Computed values

Within r²SCAN + Landauer transport, the C-decorated Σ19 (116)/[1-10] STGB in BCC W (interstitial solute, 3.23×10¹⁴ atoms/cm²) (remark: this method missed its lab check on pure metals' clean boundaries; the functionals differ widely on the added resistance; may not be converged) is found to have a solute-induced increase in specific grain boundary resistance of -0.12 fΩ m², an areal resistance of 1.18 fΩ m², a R̄ of 50.9 % and a specific Landauer conductance (per unit area) of 0.4310 ×10¹⁵ S/m².
tantalum at a Σ3 (112)[1-10] symmetrical tilt grain boundary in face-centered cubic iridium (sitting substitutionally on Ir positions, solute excess counted as 2.76 solute atoms per nm²) was studied in r²SCAN + Landauer transport (remark: this method missed its lab check on pure metals' clean boundaries; the solute hardly binds there; the solute's site lies off the boundary plane; may not be converged), where its solute-induced increase in specific grain boundary resistance equals 0.128 fΩ m², its areal resistance equals 0.703 fΩ m², its R̄ equals 58.5 % and its specific Landauer conductance (per unit area) equals 0.8321 ×10¹⁵ S/m².